Calculated properties

When RbCuBrCl2 (I4/mcm) is calculated with r²SCAN+rVV10, the net magnetization is 0.00 μB per atom. We ran r²SCAN on BaAl2As2O7 (R32) and found that its mass density is 3.83 g/cc, its energy relative to competing phases is -14 meV per atom and its cohesive energy per atom is 5.45 eV per atom. We ran r²SCAN+U+rVV10 on VOCl (Pmmn) and found that its E_form is -2.10 eV per atom. Experiment gives it a formation enthalpy of -607 kJ/mol (298.15 K). When LaOsIrB2 (C2/c) is calculated with r²SCAN, the cell volume per atom is 15.4 Å3/atom. When SmCoO3 (Pnma) is calculated with r²SCAN+U, the E_form is -2.55 eV per atom. When CaYCo2O6 (Imm2) is calculated with r²SCAN, the E_form is -2.26 eV per atom. When Y2Ta3C5 (R-3m) is calculated with PBE, the calculated energy gap is 0.00 eV. We ran r²SCAN on TiFe2NiSi3 (C2/m) (no spin) and found that its E_form is -0.25 eV per atom. We ran r²SCAN+rVV10 on Pm3Ac2As2S2 (P-3m1) and found that its cell volume per atom is 29.0 Å3/atom. We ran r²SCAN on Sc(HF2)F2 (R3) and found that its bulk modulus B is 18 GPa. We ran r²SCAN on TmRu2Sb (Fm-3m) and found that its density-of-states ratio g(EF)/⟨g(E)⟩ (average taken on the emptier side) is 0.12 and its average density of states on the emptier side is 0.34 per eV per atom. We ran r²SCAN on Li2Yb8O9 (R-3m) and found that its net magnetization is 0.00 μB per atom.